DFT results

Formula  Space group  Case  Method  Remark  Result
V14WMo  Cmmm  neutral W-on-V antisite (site 2 of 6), 32-atom cell  DFT (r2SCAN)  -  mean outward shift of the defect site's first shell of neighbours 0.019 Å; largest shift of a host atom 0.041 Å
La2Rh4ZnGa3 intermetallic  P-4m2  Ni_Zn center, on 1 of 4 sublattice sites  DFT (PBEsol)  -  substitution energy 0.83 eV
Zr6C2N(001) slab  P42/mnm  10.0 Å thick  HISS  -  calculated band gap 0.00 eV
Zn6S5Te  R3  Se substituting for S (site 3 of 3), 1 in 20  hybrid DFT (HSE06)  -  calculated widest gap near the Fermi level 2.683 eV; calculated gap between filled and empty levels 2.683 eV
Rb2MgZn2Se4  C2/m  -  hybrid DFT (HSE06)  -  calculated smallest direct gap 2.936 eV
ruthenium rhodium aluminum silicide RuRhAlSi  F-43m  neutral V_Al center, 32-atom supercell  mBEEF  -  density of states within about 0.4 eV of the Fermi level 0.144 states/eV per atom
strontium gold indium germanide Sr3AuIn3Ge2  P-62m  -  hybrid DFT (HSE06)  doubtful: it includes the strain energy of another functional's geometry  formation energy -0.59 eV per atom
CaPtAl4 intermetallic  P21/m  Pb_Al center (4-fold site), on 1 of 16 sublattice sites  WC  -  density of states within about 0.4 eV of the Fermi level 0.313 states/eV per atom
Ag2MgGeS4(100) slab  I-4  5.6 Å thick  hybrid DFT (HSE06)  -  calculated smallest direct gap 2.817 eV
Sc3CuAl2  P4/mmm  -  DFT (LDA)  -  density of states within about 0.4 eV of the Fermi level 0.729 states/eV per atom
SrYZn2Ga2  P-3m1  -  hybrid DFT (HSE06)  -  density of states within about 0.2 eV of the Fermi level 0.324 states/eV per atom
GaCdSbTe  R3m  -  HSE12s  -  calculated smallest direct gap 0.651 eV
Cu2Ni3Pd2 intermetallic  Cm  -  EAM (force field)  -  shear modulus (Hill average) 44.92 GPa; Young's modulus (Hill average) 120.7 GPa; highest zone-centre vibration of the computed cell 249.9 cm⁻¹; energy of mixing from Cu2Pd5 and Cu2Ni5 in the C2/m structure 37.03 meV/atom; Poisson's ratio (Hill average) 0.344; longitudinal speed of sound in a polycrystal 4.381 km/s
HfRuFeGa  F-43m  -  DFT (r2SCAN)  -  volume 14.5 Å³ per atom
Y2Ga2Se  R-3m  (11-20) surface, 8.2 Å film  DFT (LDA)  -  work function 3.94 eV
Ca2Pt3InGa4  P-4m2  neutral Ca-on-Ga antisite (site 2 of 3), 30-atom cell  hybrid DFT (HSE06)  -  density of states within about 0.4 eV of the Fermi level 0.360 states/eV per atom